{"compound": "amorphous In-Zn oxide (In:Zn = 2:1)", "system": "In atom (bonded to 6 O; 2.95 Å from the defect) at interstitial H (charge -1; as a hydroxyl; nearest metals In at 2.2 Å, In at 2.5 Å, Zn at 2.5 Å, In at 2.9 Å and Zn at 3.2 Å)", "method": "HSE06 on r2SCAN geometries", "remark": "such values missed their lab check, which had only other elements; a learned potential made the glass; it may ionize in a larger cell; metals trap two of the electrons, and in HSE06 such forms are almost never as stable as charge +1", "quadrupole coupling C_Q of ¹¹⁵In [MHz]": -231}
{"compound": "amorphous mixed oxide of indium, gallium and zinc in the atomic proportions 1:2:1", "system": "In atom (neighbours O at 2.13, 2.15, 2.22, 2.36 and 2.64 Å; H at 1.70 Å; nearest metal Zn at 2.87 Å; 1.7 Å from the defect) at interstitial H (charge -1; as H on metal; nearest metals In at 1.7 Å, Ga at 2.5 Å, Ga at 3.1 Å, Ga at 3.1 Å and In at 3.2 Å)", "method": "HSE06 on r2SCAN geometries", "remark": "such values missed their lab check, which had only other elements; a learned potential made the glass; usually not the lowest form at this charge", "quadrupole coupling C_Q of ¹¹⁵In [MHz]": -505, "field-gradient asymmetry η": 0.56}